HSE gives SrPtZn₂ in R3m a theoretical band gap E_g of 0.00 eV. HSE gives Ag3In2GaTe6 in C2 a theoretical band gap E_g of 0.64 eV.